Simulation summary

ωB97M-V//ωB97X-D3(BJ) gives the RC of the gas-phase abstraction step H + V(N(CH₃)₂)4 → H₂ + V(CH₃NCH₂)(N(CH₃)₂)3 (triplet) (remark: not checked against measurements) an enthalpy at 298 K relative to the separated reactants of 1.1 kJ/mol.
r2SCAN-D4//ωB97X-D3(BJ) predicts that the entrance-channel complex of the gas-phase AlH(CH₃)₂ + BBr₃ → AlH(CH₃)Br + BBr₂CH₃ exchange reaction (singlet) (remark: not checked against measurements) has an enthalpy at 298 K relative to the separated reactants of -130.7 kJ/mol.
r2SCAN-D4//ωB97X-D3(BJ) predicts that the entrance-channel complex of the gas-phase AlHF₂ + BH₃ → AlH₂F + BH₂F exchange reaction (singlet) (remark: not checked against measurements) has an enthalpy at 298 K relative to the separated reactants of -166.6 kJ/mol.
PW6B95-D3(BJ)//ωB97X-D3(BJ) predicts that the reactant-side complex (gas-phase protolysis, HfFI₃ + HF → HfF₂I₂ + HI) (singlet) (remark: not checked against measurements) has an enthalpy at 298 K relative to the separated reactants of -27.0 kJ/mol.